{"formula": "KInSb4", "sg": "C2, monoclinic", "xc": "HSE06", "calculated direct band gap [eV]": 1.64}
{"formula": "MgAl2SiAs4", "sg": "I-42m, tetragonal", "xc": "HSE06", "calculated direct band gap [eV]": 2.00, "mass per unit volume [g/cm³]": 3.64, "decomposition energy (negative if stable) [meV/atom]": 8}
{"formula": "LuAM (Lu4Al2O9)", "xc": "HSE06", "calculated direct band gap [eV]": 5.79}
{"formula": "Mg4HfN4", "sg": "I-4, tetragonal", "xc": "HSE06", "calculated direct band gap [eV]": 2.64}
{"formula": "NiIn2O4", "sg": "P4122, tetragonal", "xc": "r²SCANh", "calculated direct band gap [eV]": 1.78, "mass per unit volume [g/cm³]": 6.80, "decomposition energy (negative if stable) [meV/atom]": 39}
{"formula": "2H-LiTaSe2", "xc": "HSE06", "calculated direct band gap [eV]": 1.88, "mass per unit volume [g/cm³]": 8.08, "decomposition energy (negative if stable) [meV/atom]": -20}
{"formula": "Nd2Sn2O7", "sg": "Fd-3m", "observed": "band gap 3.5 eV (pyrochlore)", "xc": "HSE06", "remark": "4f levels left out", "calculated direct band gap [eV]": 4.44, "calculated Eg (with SOC) [eV]": 4.43}
{"formula": "Cs2BaCdBiAs", "sg": "Pmc21", "xc": "HSE06", "calculated direct band gap [eV]": 0.75}
{"formula": "TlYTe2", "sg": "R-3m, rhombohedral", "xc": "HSE06", "calculated direct band gap [eV]": 1.91}
{"formula": "LuCoTe", "sg": "F-43m", "xc": "HSE06", "calculated direct band gap [eV]": 1.37}
{"formula": "TlLaTeSe", "sg": "F-43m", "xc": "HSE06", "calculated direct band gap [eV]": 2.43}
{"formula": "HgCdAsBr", "sg": "Pmc21, orthorhombic", "xc": "HSE06", "calculated direct band gap [eV]": 2.17}